DFT results

Si dangling bond (three O back bonds) near the interface of SiO$_2$ with the polar faces of 4H-SiC, 4.6 Å into the amorphous SiO2 from interface 1, the Si face, (0001), of 4H-SiC against SiO2, total charge 0, reaction: Si-F + H2O → Si-OH + HF; DFT (r2SCAN) (remark: one path at one site in one model; a higher saddle may be missing; only H's modes are counted, with one too many at the saddle; not checked against measurements); ΔE$_{ZPE}$‡ (forward, H): 0.008 eV; zero-point energy correction to the forward activation energy, with deuterium: 0.006 eV; zero-point contribution to the barrier of the back reaction with hydrogen: 0.035 eV; ΔE$_{ZPE}$,rev (D): 0.025 eV; ΔZPE of reaction for H: -0.027 eV; ΔZPE of reaction for D: -0.019 eV
•Ge≡Ge3 defect near the GeO$_2$/Ge(001) interface in model 2, 0.2 Å into the Ge from interface 2, total charge 0, reaction: Ge• + H2 → Ge-H + H; DFT (r2SCAN) (remark: one path at one site in one model; the released atom ends up bonded, not free; only H's modes are counted; not checked against measurements); ΔE$_{ZPE}$‡ (forward, H): -0.160 eV; zero-point energy correction to the forward activation energy, with deuterium: -0.114 eV; zero-point contribution to the barrier of the back reaction with hydrogen: -0.180 eV; ΔE$_{ZPE}$,rev (D): -0.128 eV; ΔZPE of reaction for H: 0.020 eV; ΔZPE of reaction for D: 0.014 eV